Simulation summary

Within r2SCAN+rVV10, cubic C(110) with a TiW(110) [bcc (110)] overlayer (remark: this method failed a lab check: work of separation) is found to have an interface separation energy of 5.99 J/m2.
Sc2O3(100) with a BiGaO3(100) overlayer was studied in r2SCAN+rVV10, where its interface separation energy equals 1.77 J/m2, its minimum atom–atom distance between film and substrate equals 1.99 angstrom and its interfacial dipole energy equals 1.31 eV.
PbZrO3(011) with a SnO2(101) overlayer was studied in r2SCAN+rVV10, where its interface separation energy equals 1.47 J/m2, its minimum atom–atom distance between film and substrate equals 2.00 angstrom and its interfacial dipole energy equals 0.676 eV.
Rh(001)/MoN(0001) was studied in r2SCAN+rVV10, where its work of interfacial separation per unit area equals 3.94 J/m2, its Wad (capped at 2γ_metal) equals 3.94 J/m2, its contact angle θ equals 73.8 degrees and its film–substrate separation equals 1.30 angstrom.
Si(100) with a cubic ZnS(110) overlayer, fit 3 was studied in r2SCAN+rVV10, where its interface separation energy equals 1.30 J/m2, its minimum atom–atom distance between film and substrate equals 2.28 angstrom and its interfacial dipole energy equals -0.248 eV.
Within r2SCAN+rVV10, Rb2S5(001) with a CaO(100) overlayer is found to have an interface separation energy of 0.355 J/m2, a minimum atom–atom distance between film and substrate of 2.95 angstrom and an interfacial dipole energy of -0.161 eV.
Within r2SCAN+rVV10, Rh(001)/TiN(110) is found to have a work of interfacial separation per unit area of 4.03 J/m2, a Wad (capped at 2γ_metal) of 4.03 J/m2, a contact angle θ of 71.9 degrees and a film–substrate separation of 1.97 angstrom.
Within r2SCAN+rVV10, Fm-3m SrF2(110) on I-42d ZnSnAs2(100), fit 2 is found to have an interface separation energy of 0.520 J/m2, a minimum atom–atom distance between film and substrate of 2.19 angstrom and an interfacial dipole energy of -1.88 eV.
Within r2SCAN+rVV10, AuBr(001) with a Li3TaO4(001) overlayer is found to have an interface separation energy of 0.267 J/m2, a minimum atom–atom distance between film and substrate of 3.20 angstrom and an interfacial dipole energy of 0.297 eV.
Within r2SCAN+rVV10, TiSi2(021) (Cmcm) with a WSi2(101) overlayer, fit 2 is found to have an interface separation energy of 2.64 J/m2, a minimum atom–atom distance between film and substrate of 2.22 angstrom and an interfacial contact potential of 0.252 eV.
Fm-3m Pt(110) on I4/mmm TiH2(112), fit 4 was studied in r2SCAN+rVV10, where its interface separation energy equals 4.08 J/m2, its minimum atom–atom distance between film and substrate equals 1.65 angstrom and its interfacial contact potential equals 2.19 eV.
Within r2SCAN+rVV10, cubic HfO2(110) with a TiO2(100) (P4_2/mnm) overlayer, fit 3 is found to have an interface separation energy of 1.71 J/m2, a minimum atom–atom distance between film and substrate of 1.74 angstrom and an interfacial dipole energy of 1.86 eV.
Ti9Se2(010) with a TaB2(10-12) overlayer was studied in r2SCAN+rVV10, where its interface separation energy equals 2.88 J/m2, its minimum atom–atom distance between film and substrate equals 2.21 angstrom and its interfacial contact potential equals 0.124 eV.
TiO2(101) (P4_2/mnm) with a MgF2(101) overlayer, fit 3 was studied in r2SCAN+rVV10, where its interface separation energy equals 2.20 J/m2, its minimum atom–atom distance between film and substrate equals 2.04 angstrom and its interfacial dipole energy equals 0.129 eV.
Fm-3m NaBr(100) on F-43m AlP(110) was studied in r2SCAN+rVV10, where its interface separation energy equals 0.259 J/m2, its minimum atom–atom distance between film and substrate equals 2.53 angstrom and its interfacial dipole energy equals -1.66 eV.
Within r2SCAN+rVV10, CaMg2As2(0001) with a CdF2(111) overlayer is found to have an interface separation energy of 0.962 J/m2, a minimum atom–atom distance between film and substrate of 1.97 angstrom and an interfacial dipole energy of 0.704 eV.
Within r2SCAN+rVV10, ZrRu(100) with a Pt(111) overlayer, fit 4 is found to have an interface separation energy of 5.51 J/m2, a minimum atom–atom distance between film and substrate of 2.60 angstrom and an interfacial contact potential of 1.50 eV.
Bi12SiO20(110) with a LiF(100) overlayer was studied in r2SCAN+rVV10, where its interface separation energy equals 0.372 J/m2, its minimum atom–atom distance between film and substrate equals 2.00 angstrom and its interfacial dipole energy equals 0.0123 eV.
BaMg2P2(10-11) with a Ti(0001) overlayer, fit 3 was studied in r2SCAN+rVV10 (remark: this method failed a lab check: work of separation), where its interface separation energy equals 1.56 J/m2.
Fm-3m BaO(100) on Pnma CsPbBr3(010) was studied in r2SCAN+rVV10, where its interface separation energy equals 0.608 J/m2, its minimum atom–atom distance between film and substrate equals 2.22 angstrom and its interfacial dipole energy equals -2.55 eV.
Within r2SCAN+rVV10, Cr2AlC(0001) with a LaS(100) overlayer, fit 3 is found to have an interface separation energy of 2.18 J/m2, a minimum atom–atom distance between film and substrate of 2.40 angstrom and an interfacial contact potential of -2.75 eV.
Within r2SCAN+rVV10, RbNdO2(0001) with a SrO(100) overlayer is found to have an interface separation energy of 0.201 J/m2, a minimum atom–atom distance between film and substrate of 3.14 angstrom and an interfacial dipole energy of -0.0416 eV.
Within r2SCAN+rVV10, CoGa(110) with a Sc2C(0001) overlayer is found to have an interface separation energy of 3.55 J/m2, a minimum atom–atom distance between film and substrate of 2.55 angstrom and an interfacial contact potential of -0.649 eV.
Ir(001)/Sr-terminated SrZrO3(101) was studied in r2SCAN+rVV10 (remark: this method failed a lab check: a work of adhesion's change between two substrates), where its work of interfacial separation per unit area equals 1.48 J/m2, its Wad (capped at 2γ_metal) equals 1.48 J/m2 and its contact angle θ equals 126 degrees.